Simulation summary

Y8PSe4S3 [R-3m, rhombohedral], neutral point defect V(Se) (site 2 of 2), 32-atom cell, from the pure elements by HSE (remark: doubtful: it includes the strain energy of another functional's geometry) -> formation energy E_f 4.12 eV
GaSr2SbP [P21/m, monoclinic], (010) facet, 6.6 Å film by DFT-LDA -> N(E) within ~0.2 eV of EF 0.372 states/eV per atom
PtPd [P-6m2], (11-20) surface, 9.5 Å film by HSE (remark: doubtful) -> N(E) within ~0.2 eV of EF 1.207 states/eV per atom
Ti3ZrSe8, point defect Sn(Ti) in a sheet, 1 in 9 by HSE -> calculated widest band gap in the vicinity of the Fermi level 0.383 eV, calculated gap between the highest occupied and lowest unoccupied levels 0.383 eV
InPdPtLa [R3m, rhombohedral], point defect Cd(In), 1 in 8 by SOGGA -> N(E) within ~0.4 eV of EF 0.498 states/eV per atom
GaZnAsS [R3m, rhombohedral], (11-20) facet, 5.9 Å film by r²SCAN -> calculated lowest direct bandgap 1.543 eV
CN [Pnnm, orthorhombic], point defect Al(N), 1 in 16 by HSE -> calculated widest band gap in the vicinity of the Fermi level 3.928 eV, calculated gap between the highest occupied and lowest unoccupied levels 3.928 eV
Ta6RhPt5 [Immm], (001) surface, 17.8 Å film by HSE -> WF 4.50 eV